Computed values

Within PBE+D3(BJ), 1T-HfS2 [P-3m1] (-1% uniaxial strain along [1-100]) is found to have a mean transverse normal strain of 0.168 %.